DFT results

At the r2SCAN meta-GGA level, tetragonal Ru4CoPtAl6 (P4/mmm, no. 123) (ε_biax = +0.5% in the (001) plane) shows an ε⊥ (normal to the (001) plane) of -0.396 %.